First-principles data

Task: estimate the r²SCAN result for RhPt4 (I4/m).
Answer: plasma frequency 7.08 eV, √⟨v_F²⟩ 4.82 ×10⁵ m/s, bulk resistivity × electron mean free path 5.47 ×10⁻¹⁶ Ω m², lowest plasma frequency ω$_{p}$ 7.06 eV, ω$_{p}$,max 7.09 eV and resistivity scaling figure of merit ρλ for the best axis 5.46 ×10⁻¹⁶ Ω m²

Task: estimate the r²SCAN result for Ir$_{2}$RhZr$_{4}$ (R$\bar{3}$m).
Answer: plasma frequency 4.57 eV, √⟨v_F²⟩ 4.83 ×10⁵ m/s, bulk resistivity × electron mean free path 12.4 ×10⁻¹⁶ Ω m², lowest plasma frequency ω$_{p}$ 4.47 eV, ω$_{p}$,max 4.77 eV and resistivity scaling figure of merit ρλ for the best axis 11.0 ×10⁻¹⁶ Ω m²

Q: What does r²SCAN give for FeCr$_{2}$C (Pnma)?
A: The plasma frequency is 2.08 eV, the √⟨v_F²⟩ is 1.72 ×10⁵ m/s, the bulk resistivity × electron mean free path is 20.8 ×10⁻¹⁶ Ω m², the lowest plasma frequency ω$_{p}$ is 1.74 eV, the ω$_{p}$,max is 2.26 eV and the resistivity scaling figure of merit ρλ for the best axis is 18.2 ×10⁻¹⁶ Ω m².

Task: estimate the r²SCAN result for Zn$_{2}$PtMg (Pmmn).
Answer: plasma frequency 6.63 eV, √⟨v_F²⟩ 9.26 ×10⁵ m/s, bulk resistivity × electron mean free path 10.9 ×10⁻¹⁶ Ω m², lowest plasma frequency ω$_{p}$ 5.78 eV, ω$_{p}$,max 7.80 eV and resistivity scaling figure of merit ρλ for the best axis 8.22 ×10⁻¹⁶ Ω m²

Q: What does r²SCAN give for CoNi2PdN (P4/mmm)?
A: The plasma frequency is 3.63 eV, the √⟨v_F²⟩ is 2.60 ×10⁵ m/s, the bulk resistivity × electron mean free path is 11.5 ×10⁻¹⁶ Ω m², the lowest plasma frequency ω$_{p}$ is 3.53 eV, the ω$_{p}$,max is 3.68 eV and the resistivity scaling figure of merit ρλ for the best axis is 11.3 ×10⁻¹⁶ Ω m².

Q: What does r²SCAN give for Au$_{4}$PtLa (R3m)?
A: The plasma frequency is 4.04 eV, the √⟨v_F²⟩ is 4.70 ×10⁵ m/s, the bulk resistivity × electron mean free path is 16.1 ×10⁻¹⁶ Ω m², the lowest plasma frequency ω$_{p}$ is 3.36 eV, the ω$_{p}$,max is 4.34 eV and the resistivity scaling figure of merit ρλ for the best axis is 14.4 ×10⁻¹⁶ Ω m².

Q: What does r²SCAN give for AgAl₂Pr (R3̄m, #166)?
A: The plasma frequency is 3.23 eV, the √⟨v_F²⟩ is 3.82 ×10⁵ m/s, the bulk resistivity × electron mean free path is 19.4 ×10⁻¹⁶ Ω m², the lowest plasma frequency ω$_{p}$ is 2.42 eV, the ω$_{p}$,max is 3.57 eV and the resistivity scaling figure of merit ρλ for the best axis is 16.3 ×10⁻¹⁶ Ω m².

Q: What does r²SCAN give for SrAu4In6 (I-42m)?
A: The plasma frequency is 4.26 eV, the √⟨v_F²⟩ is 6.75 ×10⁵ m/s, the bulk resistivity × electron mean free path is 20.3 ×10⁻¹⁶ Ω m², the lowest plasma frequency ω$_{p}$ is 3.51 eV, the ω$_{p}$,max is 4.58 eV and the resistivity scaling figure of merit ρλ for the best axis is 18.1 ×10⁻¹⁶ Ω m².

Q: What does r2SCAN+rVV10 give for NbFeSe$_{3}$ (P2$_{1}$/m)?
A: The plasma frequency is 0.87 eV, the √⟨v_F²⟩ is 2.03 ×10⁵ m/s, the bulk resistivity × electron mean free path is 160 ×10⁻¹⁶ Ω m², the lowest plasma frequency ω$_{p}$ is 0.30 eV, the ω$_{p}$,max is 1.43 eV and the resistivity scaling figure of merit ρλ for the best axis is 64.5 ×10⁻¹⁶ Ω m².

Q: What does r²SCAN give for Pd$_{4}$La$_{2}$GeP$_{3}$ (P4mm)?
A: The plasma frequency is 4.11 eV, the √⟨v_F²⟩ is 5.85 ×10⁵ m/s, the bulk resistivity × electron mean free path is 17.4 ×10⁻¹⁶ Ω m², the lowest plasma frequency ω$_{p}$ is 4.03 eV, the ω$_{p}$,max is 4.26 eV and the resistivity scaling figure of merit ρλ for the best axis is 16.8 ×10⁻¹⁶ Ω m².

Task: estimate the r²SCAN result for ZnRuNiZr (Pmmm).
Answer: plasma frequency 2.97 eV, √⟨v_F²⟩ 5.19 ×10⁵ m/s, bulk resistivity × electron mean free path 30.5 ×10⁻¹⁶ Ω m², lowest plasma frequency ω$_{p}$ 2.77 eV, ω$_{p}$,max 3.29 eV and resistivity scaling figure of merit ρλ for the best axis 23.2 ×10⁻¹⁶ Ω m²

Task: estimate the r²SCAN result for MoIn$_{2}$BiO$_{8}$ (Cmmm).
Answer: plasma frequency 2.88 eV, √⟨v_F²⟩ 5.74 ×10⁵ m/s, bulk resistivity × electron mean free path 35.9 ×10⁻¹⁶ Ω m², lowest plasma frequency ω$_{p}$ 0.11 eV, ω$_{p}$,max 3.82 eV and resistivity scaling figure of merit ρλ for the best axis 23.3 ×10⁻¹⁶ Ω m²

Task: estimate the r²SCAN result for ZnRh$_{5}$Mg$_{2}$P$_{2}$ (P4/mbm).
Answer: plasma frequency 3.32 eV, √⟨v_F²⟩ 4.79 ×10⁵ m/s, bulk resistivity × electron mean free path 23.4 ×10⁻¹⁶ Ω m², lowest plasma frequency ω$_{p}$ 2.09 eV, ω$_{p}$,max 4.94 eV and resistivity scaling figure of merit ρλ for the best axis 11.6 ×10⁻¹⁶ Ω m²

Task: estimate the r²SCAN result for Ag$_{2}$YLa$_{3}$ (Pmc2$_{1}$).
Answer: plasma frequency 2.32 eV, √⟨v_F²⟩ 2.55 ×10⁵ m/s, bulk resistivity × electron mean free path 24.3 ×10⁻¹⁶ Ω m², lowest plasma frequency ω$_{p}$ 1.85 eV, ω$_{p}$,max 2.68 eV and resistivity scaling figure of merit ρλ for the best axis 19.0 ×10⁻¹⁶ Ω m²

Q: What does r²SCAN give for WYC$_{2}$ (Pnma)?
A: The plasma frequency is 3.21 eV, the √⟨v_F²⟩ is 4.29 ×10⁵ m/s, the bulk resistivity × electron mean free path is 22.0 ×10⁻¹⁶ Ω m², the lowest plasma frequency ω$_{p}$ is 2.39 eV, the ω$_{p}$,max is 3.78 eV and the resistivity scaling figure of merit ρλ for the best axis is 17.1 ×10⁻¹⁶ Ω m².

Task: estimate the r²SCAN result for MoWNb (I4mm).
Answer: plasma frequency 6.99 eV, √⟨v_F²⟩ 9.13 ×10⁵ m/s, bulk resistivity × electron mean free path 9.52 ×10⁻¹⁶ Ω m², lowest plasma frequency ω$_{p}$ 6.36 eV, ω$_{p}$,max 7.28 eV and resistivity scaling figure of merit ρλ for the best axis 8.73 ×10⁻¹⁶ Ω m²

Q: What does r²SCAN give for MgHf (P-3m1)?
A: The plasma frequency is 3.28 eV, the √⟨v_F²⟩ is 4.21 ×10⁵ m/s, the bulk resistivity × electron mean free path is 20.7 ×10⁻¹⁶ Ω m², the lowest plasma frequency ω$_{p}$ is 2.20 eV, the ω$_{p}$,max is 3.71 eV and the resistivity scaling figure of merit ρλ for the best axis is 16.7 ×10⁻¹⁶ Ω m².

Task: estimate the r²SCAN result for In$_{2}$Zn$_{2}$LaCa$_{2}$ (R$\bar{3}$m).
Answer: plasma frequency 2.69 eV, √⟨v_F²⟩ 4.58 ×10⁵ m/s, bulk resistivity × electron mean free path 32.2 ×10⁻¹⁶ Ω m², lowest plasma frequency ω$_{p}$ 2.35 eV, ω$_{p}$,max 2.85 eV and resistivity scaling figure of merit ρλ for the best axis 29.5 ×10⁻¹⁶ Ω m²

Task: estimate the r²SCAN result for Au3GeSb (C2/m).
Answer: plasma frequency 4.42 eV, √⟨v_F²⟩ 7.43 ×10⁵ m/s, bulk resistivity × electron mean free path 19.6 ×10⁻¹⁶ Ω m², lowest plasma frequency ω$_{p}$ 3.48 eV, ω$_{p}$,max 5.29 eV and resistivity scaling figure of merit ρλ for the best axis 14.1 ×10⁻¹⁶ Ω m²

Task: estimate the r²SCAN result for MnFe3Co4 (P4/mmm).
Answer: plasma frequency 5.41 eV, √⟨v_F²⟩ 8.81 ×10⁵ m/s, bulk resistivity × electron mean free path 15.6 ×10⁻¹⁶ Ω m², lowest plasma frequency ω$_{p}$ 5.35 eV, ω$_{p}$,max 5.54 eV and resistivity scaling figure of merit ρλ for the best axis 15.0 ×10⁻¹⁶ Ω m²

Q: What does r²SCAN give for Ru$_{2}$MoV$_{3}$ (P4/mmm)?
A: The plasma frequency is 4.16 eV, the √⟨v_F²⟩ is 3.54 ×10⁵ m/s, the bulk resistivity × electron mean free path is 11.5 ×10⁻¹⁶ Ω m², the lowest plasma frequency ω$_{p}$ is 3.58 eV, the ω$_{p}$,max is 4.42 eV and the resistivity scaling figure of merit ρλ for the best axis is 10.1 ×10⁻¹⁶ Ω m².

Task: estimate the r²SCAN result for Re$_{3}$Ho$_{2}$Si$_{5}$ (P4/mnc).
Answer: plasma frequency 2.02 eV, √⟨v_F²⟩ 2.66 ×10⁵ m/s, bulk resistivity × electron mean free path 35.1 ×10⁻¹⁶ Ω m², lowest plasma frequency ω$_{p}$ 1.24 eV, ω$_{p}$,max 3.02 eV and resistivity scaling figure of merit ρλ for the best axis 16.9 ×10⁻¹⁶ Ω m²

Q: What does r²SCAN give for Pt$_{3}$ScGe$_{2}$ (C2/m)?
A: The plasma frequency is 2.64 eV, the √⟨v_F²⟩ is 3.52 ×10⁵ m/s, the bulk resistivity × electron mean free path is 26.8 ×10⁻¹⁶ Ω m², the lowest plasma frequency ω$_{p}$ is 1.73 eV, the ω$_{p}$,max is 3.20 eV and the resistivity scaling figure of merit ρλ for the best axis is 19.7 ×10⁻¹⁶ Ω m².

Task: estimate the r²SCAN result for Ga$_{4}$Ir$_{2}$Sr$_{3}$ (C2/m).
Answer: plasma frequency 2.71 eV, √⟨v_F²⟩ 3.51 ×10⁵ m/s, bulk resistivity × electron mean free path 25.6 ×10⁻¹⁶ Ω m², lowest plasma frequency ω$_{p}$ 1.68 eV, ω$_{p}$,max 3.11 eV and resistivity scaling figure of merit ρλ for the best axis 19.3 ×10⁻¹⁶ Ω m²

Task: estimate the r²SCAN result for InY$_{3}$N (P6$_{3}$/mmc).
Answer: plasma frequency 1.38 eV, √⟨v_F²⟩ 2.43 ×10⁵ m/s, bulk resistivity × electron mean free path 66.4 ×10⁻¹⁶ Ω m², lowest plasma frequency ω$_{p}$ 1.26 eV, ω$_{p}$,max 1.59 eV and resistivity scaling figure of merit ρλ for the best axis 56.4 ×10⁻¹⁶ Ω m²

Q: What does r²SCAN give for SnNb$_{4}$C$_{2}$N (P$\bar{6}$m2)?
A: The plasma frequency is 4.95 eV, the √⟨v_F²⟩ is 5.92 ×10⁵ m/s, the bulk resistivity × electron mean free path is 12.3 ×10⁻¹⁶ Ω m², the lowest plasma frequency ω$_{p}$ is 2.88 eV, the ω$_{p}$,max is 5.71 eV and the resistivity scaling figure of merit ρλ for the best axis is 9.47 ×10⁻¹⁶ Ω m².

Q: What does r²SCAN give for Cr$_{3}$P (I$\bar{4}$)?
A: The plasma frequency is 0.61 eV, the √⟨v_F²⟩ is 0.98 ×10⁵ m/s, the bulk resistivity × electron mean free path is 135 ×10⁻¹⁶ Ω m², the lowest plasma frequency ω$_{p}$ is 0.56 eV, the ω$_{p}$,max is 0.64 eV and the resistivity scaling figure of merit ρλ for the best axis is 126 ×10⁻¹⁶ Ω m².

Task: estimate the r²SCAN result for CaMg2Pd2Ge2 (R-3m).
Answer: plasma frequency 4.69 eV, √⟨v_F²⟩ 4.08 ×10⁵ m/s, bulk resistivity × electron mean free path 14.5 ×10⁻¹⁶ Ω m², lowest plasma frequency ω$_{p}$ 1.36 eV, ω$_{p}$,max 5.66 eV and resistivity scaling figure of merit ρλ for the best axis 10.4 ×10⁻¹⁶ Ω m²

Q: What does r²SCAN give for Fe2NiPt4Cu (P4mm)?
A: The plasma frequency is 6.30 eV, the √⟨v_F²⟩ is 5.67 ×10⁵ m/s, the bulk resistivity × electron mean free path is 8.60 ×10⁻¹⁶ Ω m², the lowest plasma frequency ω$_{p}$ is 5.24 eV, the ω$_{p}$,max is 6.77 eV and the resistivity scaling figure of merit ρλ for the best axis is 6.79 ×10⁻¹⁶ Ω m².

Task: estimate the r²SCAN result for La4ScMg5 (P4/mmm).
Answer: plasma frequency 2.43 eV, √⟨v_F²⟩ 3.00 ×10⁵ m/s, bulk resistivity × electron mean free path 28.0 ×10⁻¹⁶ Ω m², lowest plasma frequency ω$_{p}$ 1.47 eV, ω$_{p}$,max 2.79 eV and resistivity scaling figure of merit ρλ for the best axis 20.8 ×10⁻¹⁶ Ω m²

Q: What does r²SCAN give for Sc$_{6}$PTe$_{3}$Se$_{2}$ (C2/m)?
A: The plasma frequency is 2.09 eV, the √⟨v_F²⟩ is 2.63 ×10⁵ m/s, the bulk resistivity × electron mean free path is 31.8 ×10⁻¹⁶ Ω m², the lowest plasma frequency ω$_{p}$ is 1.34 eV, the ω$_{p}$,max is 2.42 eV and the resistivity scaling figure of merit ρλ for the best axis is 24.4 ×10⁻¹⁶ Ω m².

Task: estimate the r²SCAN result for Fe$_{5}$MnTa$_{6}$ (Immm).
Answer: plasma frequency 4.00 eV, √⟨v_F²⟩ 3.64 ×10⁵ m/s, bulk resistivity × electron mean free path 12.5 ×10⁻¹⁶ Ω m², lowest plasma frequency ω$_{p}$ 3.67 eV, ω$_{p}$,max 4.36 eV and resistivity scaling figure of merit ρλ for the best axis 10.3 ×10⁻¹⁶ Ω m²